Computed values

1. half-Heusler YNiSb, holes: r²SCAN+SOC (remark: The undoped crystal's own electrons and holes change the coefficient by 10 μV/K or more up to 10¹⁹ per cm³ at 600 K and up to 10²⁰ at 900 K, and the second set's often at heavier doping and lower temperature too. Those values hang on the gap, and on giving electrons and holes the same relaxation time. HSE06 gives these bands a gap of 0.39 eV) (PF/τ)_max (300 K) 8.1 ×10¹⁰ W/(m K² s), (PF/τ)_max (600 K) 26 ×10¹⁰ W/(m K² s), (PF/τ)_max (900 K) 46 ×10¹⁰ W/(m K² s)
2. orthorhombic C13H14Cl2CoN2 (space group Imm2): r²SCAN+rVV10 (remark: without LO-TO splitting) highest-frequency Γ mode without LO–TO splitting 3450 cm^-1
3. NaCuTiS3 (space group Pnma), holes: HSE06+SOC (PF/τ)_max (300 K) 9.9 ×10¹⁰ W/(m K² s), (PF/τ)_max (600 K) 18 ×10¹⁰ W/(m K² s), (PF/τ)_max (900 K) 25 ×10¹⁰ W/(m K² s)
4. monoclinic AlWO4 (space group C2/m), 300 K: r²SCAN+U phonon frequency below which 50% of the heat is carried 98 cm^-1, phonon frequency below which 90% of the heat is carried 294 cm^-1
5. pyrite-type zinc diselenide (space group Pa-3): r²SCAN+SOC (remark: The undoped crystal's own electrons and holes change the coefficient by 10 μV/K or more up to 10¹⁸ per cm³ at 900 K, and the second set's often at heavier doping and lower temperature too. Those values hang on the gap, and on giving electrons and holes the same relaxation time. r2SCAN usually makes a gap too narrow. HSE06 gives these bands a gap of 1.64 eV) σ/τ at zero doping and T = 600 K 0.00032 ×10¹⁸ per Ω m s, σ/τ at zero doping and T = 900 K 0.022 ×10¹⁸ per Ω m s
6. rhombohedral BaAl2Sb2O7 (space group R32), n-type conduction: HSE06+SOC Seebeck coefficient at 600 K and a carrier concentration of 1e+18 cm⁻³ -664 uV/K, Seebeck coefficient at 600 K and a carrier concentration of 1e+19 cm⁻³ -466 uV/K, Seebeck coefficient at 600 K and a carrier concentration of 1e+20 cm⁻³ -268 uV/K, Seebeck coefficient at 600 K and a carrier concentration of 1e+21 cm⁻³ -83 uV/K
7. trigonal CdZnO2 (space group P3m1): DFT (r2SCAN) longitudinal e_max 1.02 C/m², maximum longitudinal piezoelectric strain constant 20.8 pC/N, max. shear d coefficient 42.0 pC/N, absolute value of the hydrostatic piezoelectric modulus dh 2.1 pC/N, piezoelectric voltage constant g33 maximized over crystal orientation 159 mV m/N, maximum piezoelectric coupling k² for the thickness mode 5.1 %
8. hexagonal WMoTe3Se (space group P-6m2), 600 K: r²SCAN+rVV10 Λ_median of heat-carrying phonons 55 nm, median vg (heat carriers) 2.2 km s⁻¹, median heat-carrier lifetime 22 ps
9. monoclinic Ba(C2H2O4)(C2O4)·2H2O (space group C2/c), n-type conduction: r²SCAN+SOC (remark: The electrons are so heavy that they may hop rather than move in bands, which the calculation assumes) Seebeck coefficient at 300 K and a carrier concentration of 1e+18 cm⁻³ -776 uV/K, Seebeck coefficient at 300 K and a carrier concentration of 1e+19 cm⁻³ -578 uV/K, Seebeck coefficient at 300 K and a carrier concentration of 1e+20 cm⁻³ -379 uV/K, Seebeck coefficient at 300 K and a carrier concentration of 1e+21 cm⁻³ -174 uV/K
10. BaIrO4 (space group P-1): DFT (r2SCAN) (remark: has imaginary modes; without LO-TO splitting) highest-frequency Γ mode without LO–TO splitting 789 cm^-1
11. tetragonal Sr2MnO4 (space group I4/mmm), 300 K: r²SCAN+U phonon thermal conductivity (κph) 10 W/m·K, isotopically pure lattice thermal conductivity 11 W/m·K, lattice thermal conductivity including grain-boundary scattering (100 nm grains) 6.7 W/m·K, lattice heat diffusivity 4.0 mm²/s, constant-volume volumetric heat capacity ρc_v 2.62 MJ/(m³ K), heat-capacity-weighted anharmonic linewidth-to-frequency ratio in percent 1.8
12. Cs2LiY(BH4)6 (space group Fm-3), holes: r²SCAN+SOC Seebeck coefficient at 900 K and a carrier concentration of 1e+18 cm⁻³ 824 uV/K, Seebeck coefficient at 900 K and a carrier concentration of 1e+19 cm⁻³ 626 uV/K, Seebeck coefficient at 900 K and a carrier concentration of 1e+20 cm⁻³ 428 uV/K, Seebeck coefficient at 900 K and a carrier concentration of 1e+21 cm⁻³ 235 uV/K
13. defect chalcopyrite HgIn2Te4 (space group I-4), 300 K: r²SCAN+rVV10 cubic-to-harmonic force ratio in percent at classical thermal displacements 21, four-phonon percentage of the total scattering rate of heat-carrying phonons 17, percentage contribution of tunneling to thermal conductivity 3
14. monoclinic CuSn2As3 (space group Cc), holes: r²SCAN+SOC (remark: The undoped crystal's own electrons and holes change the coefficient by 10 μV/K or more up to 10¹⁹ per cm³ at 300 K, up to 10²⁰ at 600 K and up to 10²⁰ at 900 K, and the second set's often at heavier doping and lower temperature too. Those values, of which some even have their sign reversed, hang on the overlap, and on giving electrons and holes the same relaxation time. r2SCAN can close a real gap) Seebeck coefficient at 600 K and a carrier concentration of 1e+18 cm⁻³ -66 uV/K, Seebeck coefficient at 600 K and a carrier concentration of 1e+19 cm⁻³ -43 uV/K, Seebeck coefficient at 600 K and a carrier concentration of 1e+20 cm⁻³ 102 uV/K, Seebeck coefficient at 600 K and a carrier concentration of 1e+21 cm⁻³ 64 uV/K
15. tetragonal TmBi2O4Cl (space group P4/mmm), holes: r²SCAN+SOC highest power factor normalised by the relaxation time at 300 K with a Seebeck coefficient of magnitude no less than 100 microvolts per K 12 ×10¹⁰ W/(m K² s)
16. V2O3 (space group C2/c): r²SCAN+U and HSE06 frequency of the strongest IR mode 490 cm^-1, highest infrared intensity among the vibrational modes 1079 km/mol, total IR intensity 5047 km/mol, ωLO,max 767 cm^-1
17. monoclinic PdGeSe3 (space group C2/m), 300 K: r²SCAN+rVV10 κL along a 1.1 W/m·K, lattice thermal conductivity along the b axis 20 W/m·K, phonon thermal conductivity parallel to c 1.1 W/m·K
18. rhombohedral MgPt3(SO4)6 (space group R3): r²SCAN and HSE06 ε_inf 3.44, phonon contribution to the static permittivity 3.35, optical refractive index 1.85, birefringence Δn 0.020, reflectivity below the band gap 0.089, electronic dipole polarizability 46.9 Å³ per formula unit
19. orthorhombic Sc2TiO5 (space group Cmc21): DFT (r2SCAN) percent change in lattice parameter a per 1% change in volume 0.29, percent change in lattice parameter b per 1% change in volume 0.32, percent change in lattice parameter c per 1% change in volume 0.39
20. tetragonal SrCaFe2As2F2 (space group P4mm): DFT (r2SCAN) (remark: without LO-TO splitting) highest-frequency Γ mode without LO–TO splitting 327 cm^-1
21. K3OBr (space group Pm-3m): r²SCAN and r²SCAN+rVV10 ωLO,max 346 cm^-1
22. BaPt2Ga4 (space group Immm): PBEsol+SOC plasma frequency 4.8 eV, rms Fermi velocity 0.68 ×10⁶ m/s, logarithmic average phonon frequency ω_log 12 meV, root-mean-square phonon energy ħω_2 weighted by electron–phonon coupling 15 meV, electron-phonon coupling constant λ times mean square phonon energy 84 meV², phonon energy ħω where cumulative λ(ω) reaches λ/2 12 meV
23. monoclinic KAsSe2 (space group Cc): r²SCAN+rVV10 and r²SCAN stiffness coefficient c44 5.8 GPa, stiffness coefficient c55 8.8 GPa, stiffness coefficient c66 10.9 GPa, stiffness coefficient c15 2.3 GPa, stiffness coefficient c25 1.7 GPa, stiffness coefficient c35 3.8 GPa
24. tetragonal Rb3ZnH5 (space group I4/mcm): DFT (r2SCAN) √⟨u_c²⟩ of Rb at 298 K 0.167 Å, u_rms of Rb perpendicular to c at 298 K 0.173 Å, √⟨u_c²⟩ of Zn at 298 K 0.129 Å, u_rms of Zn perpendicular to c at 298 K 0.148 Å, √⟨u_c²⟩ of H at 298 K 0.221 Å, u_rms of H perpendicular to c at 298 K 0.227 Å